HSEsol predicts that a (110)-oriented zinc blende Si0.5Ge0.5 surface (hydrogen-terminated film, 6.0 Å thick) has a conduction band minimum below the vacuum level of 3.03 eV.

PBEsol gives PtAg (P4/mmm) an a-axis lattice constant of 2.781 Å, a c of 12.19 Å, a density ρ of 16.00 g/cc, an average nearest-neighbour interatomic distance of 2.772 Å and a mean interatomic distance between silver and its 12 nearest neighbouring atoms of 2.838 Å.

PBEsol gives Li6AsPO8 (Pm, #6) a bulk modulus K of 71 GPa.

HSE06 gives CuPt-ordered InGaAs2 (R3m) a calculated smallest direct gap of 0.481 eV. When Ga0.5In0.5As (alloy, F-43m) is measured, the band gap is 0.72 eV (polycrystal, 300 K, direct, n = 5e16 to 2.5e18 cm-3, photoconductivity).

PBEsol gives Y2AlSi2 (C2/m, #12) (at a (001) biaxial strain of +1.5%) a D(E) averaged from about 0.4 eV below to about 0.4 eV above EF of 0.436 states/eV per atom.

PBEsol predicts that 4H-NbSe2 (P-6m2) (remark: doubtful) has a D(E) averaged from about 0.4 eV below to about 0.4 eV above EF of 0.693 states/eV per atom.

PBE predicts that a (11-20)-oriented RhCu surface (P-6m2, #187) (film 5.3 angstroms in thickness) (remark: doubtful) has a spin polarization around the Fermi energy of -34.60 % and a maximum atom-resolved spin moment of 0.877 μB.

PBE gives Sc6Al3InN10 (Amm2, #38) (remark: doubtful: the cell and its end members may not have kept one structure) a mixing energy relative to Sc3In2N5 and Sc3Al2N5 in the I4/mmm structure of 13.17 meV/atom.

PBE+D3(BJ) predicts that an ultrathin sheet of Hg2GeO4 (Fddd, #70) (1-layer) (remark: doubtful) has a cleavage energy of 0.85 J/m².

r2SCAN+D3(BJ) predicts that a (11-20)-oriented ordered Cd0.5Zn0.5Te surface (P3m1, #156) (film 6.6 angstroms in thickness) has a valence band maximum below the vacuum level of 5.70 eV.

LDA gives a thin (0001)-oriented layer of AlN (roughly 15 Å in thickness, outermost Al sites occupied by In) a valence band maximum below the vacuum level of 2.97 eV.

PBEsol predicts that MgZn3S3Te (P3m1, #156) has a calculated largest eigenvalue gap in the neighborhood of the Fermi level of 0.315 eV and a calculated energy separation between the highest filled and lowest empty states of 0.315 eV.

PBE gives a (010)-oriented ordered NiGe0.5Si0.5 surface (Pmc21, #26) (film 11.5 angstroms in thickness) a D(E) averaged from about 0.2 eV below to about 0.2 eV above EF of 0.515 states/eV per atom.

MACE-MPA-0+D3(BJ) (machine-learned potential) predicts that LaY3Al4O12 (Im-3m) (remark: doubtful: the cell and its end members may not have kept one structure) has a mixing energy relative to LaAlO3 and YAlO3 in the Pm-3m structure of 2.770 meV/atom.

PBEsol gives Al6As2PSb3 (Pmm2, #25) a bulk modulus K of 63 GPa.

PBEsol gives a (11-20)-oriented TaSiC2 surface (R3m, #160) (film 6.4 angstroms in thickness) a γ_surf of 2.06 J/m².

r2SCAN+D3(BJ) predicts that an ultrathin sheet of ordered Sn0.5Ge0.5S2 (P2/m, #10) (2 layers thick) has a calculated band-gap energy of 1.11 eV.

PBEsol gives Ru3Rh2Al5 (C2/m, #12) an a-axis lattice constant of 12.63 Å, a b of 4.215 Å, a c of 5.157 Å and a β angle of the conventional unit cell of 105.7 deg.

PBEsol gives TiIrSi2 (P21/m, #11) a D(E) averaged from about 0.2 eV below to about 0.2 eV above EF of 0.536 states/eV per atom.

r2SCAN predicts that a Bi dopant on a Ge site in WGeSi (I4mm, #107) (1 in every 9 substituted) has a D(E) averaged from about 0.4 eV below to about 0.4 eV above EF of 0.180 states/eV per atom.

PBEsol gives YIn2Ga9N12 (P1, #1) a calculated largest eigenvalue gap in the neighborhood of the Fermi level of 1.136 eV and a calculated energy separation between the highest filled and lowest empty states of 1.136 eV.

PBE0@PBE gives a (11-20)-oriented MgSiN2 surface (P3m1, #156) (film 6.2 angstroms in thickness) a valence band maximum below the vacuum level of 6.28 eV.

PW91 gives a Ga dopant on a Fe site in a sheet of FeI2 (+0.5% in-plane biaxial strain, 14.3% Ga doping) (remark: not the ground state) a spin polarization around the Fermi energy of -86.86 %, a total magnetization of the cell of 23.1 μB and a maximum atom-resolved spin moment of 3.246 μB.

GFN1-xTB (tight binding) predicts that a Sb dopant on a Si site (site 4 of 7) in ordered Ge0.125Si0.875 (P21/m, #11) (1 in every 28 substituted) has a calculated energy separation between the highest filled and lowest empty states of 0.000 eV.